DFT results

HgGa4As4Se (No. 160), temperature: 300, mass of: Hg, mass: 66.0 by Boltzmann equation in r2SCAN+rVV10, with Hg's mass set to 66 => Tr(κph)/3 at T = 300 K from the phonon Boltzmann equation at the r2SCAN level, with one atomic species assigned a different mass 3.52 W/mK, r2SCAN Boltzmann-transport lattice thermal conductivity κl along the best-conducting direction at 300 K after mass substitution on one element 4.44 W/mK, smallest principal component of the lattice thermal conductivity tensor at 300 K from the Boltzmann transport equation with r²SCAN and a modified mass for one element 1.70 W/mK, lattice thermal conductivity anisotropy κ_max/κ_min at 300 K with one element's mass changed (BTE, r2SCAN) 2.61, κ_lat (avg., isotopically pure, 300 K, r2SCAN-BTE, mass of one element modified) 3.56 W/mK, mean relative phonon linewidth at 300 K (BTE, r2SCAN, one element's mass changed) 4.74 %
CdZn3S4 (No. 121), temperature: 300, mass of: Cd, mass: 65.4 by Boltzmann equation in r2SCAN, with Cd's mass set to 65.4 => Tr(κph)/3 at T = 300 K from the phonon Boltzmann equation at the r2SCAN level, with one atomic species assigned a different mass 20.81 W/mK, r2SCAN Boltzmann-transport lattice thermal conductivity κl along the best-conducting direction at 300 K after mass substitution on one element 20.99 W/mK, smallest principal component of the lattice thermal conductivity tensor at 300 K from the Boltzmann transport equation with r²SCAN and a modified mass for one element 20.47 W/mK, lattice thermal conductivity anisotropy κ_max/κ_min at 300 K with one element's mass changed (BTE, r2SCAN) 1.03, κ_lat (avg., isotopically pure, 300 K, r2SCAN-BTE, mass of one element modified) 21.97 W/mK, mean relative phonon linewidth at 300 K (BTE, r2SCAN, one element's mass changed) 1.77 %